Simulation summary

B2GP-PLYP-D3(BJ)//ωB97X-D3(BJ) gives the gas-phase dissociative electron attachment e⁻ + Si(nBu)F3 → SiF3⁻ + nBu (remark: not checked against measurements) a reaction threshold energy from thermochemistry at 0 K of 1.84 eV.
PBE0-D3(BJ)//ωB97X-D3(BJ) predicts that the gas-phase dissociative electron attachment e⁻ + As(OMe)2 → As(OMe) + OCH3⁻ (remark: not checked against measurements) has a reaction threshold energy from thermochemistry at 0 K of 1.50 eV.
r2SCAN-D4//ωB97X-D3(BJ) predicts that the gas-phase dissociative ionization e⁻ + Mo(CO)(NH3) → Mo(CO)⁺ + NH3 + 2 e⁻ (remark: not checked against measurements) has a reaction threshold energy from thermochemistry at 0 K of 7.78 eV.
CCSD(T)//ωB97X-D3(BJ) gives dissociative ionisation of gas-phase N2H4 by electron impact, giving NH2⁺, neutral NH2 and 2 outgoing electrons (parent molecule: hydrazine) a reaction threshold energy from thermochemistry at 0 K of 13.81 eV.